Formula  System  Functional  Remark  Absolute IR intensity A per cell (E-field perpendicular to the surface) [km/mol]
α-cristobalite SiO2(101) with 4.9 single silanols per nm²  band of the bend of OH bonded to Si (mixed with the Si-O stretch of OH bonded to Si; one mode per cell) at the reacting site after the step O-H* + Ir(MeCp)(chd) → O-Ir(chd)* + MeCpH (chd = 1,3-cyclohexadiene), 1.6 nm² cell  rev-vdW-DF2  not checked against measurements; the product may have lower forms  2.3